## tetragonal ZrAg2 (space group No. 139)
GGA-PBEsol results
remark: without LO-TO splitting
highest-frequency Γ mode without LO–TO splitting: 193 1/cm

## rock-salt RbH (space group No. 225)
LDA results
G_VRH: 10.13 GPa
isotropic Young's modulus in the Voigt–Reuss–Hill (VRH) scheme: 24.78 GPa
C11: 35.52 GPa
C12: 4.57 GPa
C44: 7.58 GPa
maximum zone-centre vibrational frequency of the computational cell: 611.2 1/cm